Calculated properties

Calculations on the aqueous-phase hydrolysis of the Si-Ge linkage by water in the SiH₃-GeH₃ cluster representing SiGe (3 further explicit waters, in pure water, direct path with no adduct) with DLPNO-CCSD(T)/CBS//B3LYP-D4 plus ωB97M-V/SMD solvation (remark: this method missed its lab check; the change with temperature is unreliable; ωB97M-V's barriers for Ge and SiGe are far above those from measured etch rates) yield a log10 of the Eyring rate constant per bond (s⁻¹) in pure water at 80 °C of -6.3 and a log10 of the Eyring rate constant per bond (s⁻¹) in pure water at 160 °C of -4.1.
Calculations on the aqueous cleavage of the B-O bond of B(OH)2-OSi(OH)3 (a cluster model of borosilicate glass) by H2O2 (keeping its O-O bond) (3 further explicit waters, etchant at 1 mol/L, associative path) with ωB97M-V/C-PCM//B3LYP-D4 (remark: this method missed its lab check; the change with temperature is unreliable) yield a log₁₀(k_TST/s⁻¹) per bond (80 °C, [etchant] = 1 M) of 0.8.
Calculations on the aqueous oxidation of the Ge-H bond of GeH(GeH3)2-H (a cluster model of germanium) by H2O2 (2 further explicit waters, etchant at 1 mol/L, one-step oxidation) with LC-ωPBE-D3(BJ)/SMD//B3LYP-D4 (remark: this method missed its lab check; the change with temperature is unreliable; B3LYP-D4 and ωB97M-V disagree, so the saddle may be misplaced; ωB97M-V's barriers for Ge and SiGe are far above those from measured etch rates) yield a log₁₀(k_TST/s⁻¹) per bond (80 °C, [etchant] = 1 M) of -15.3.
With ωB97M-V/C-PCM//B3LYP-D4, we obtain for aqueous-phase silicon–oxygen bond scission by HF in silicon oxynitride modeled as the Si(NH₂)(OH)₂-OSiH₃ cluster (3 further explicit waters, etchant at 1 mol/L, associative path) (remark: this method missed its lab check; the change with temperature is unreliable; probably overstates the barrier, as another protonated group would leave first) a log₁₀(k_TST/s⁻¹) per bond (80 °C, [etchant] = 1 M) of 0.7.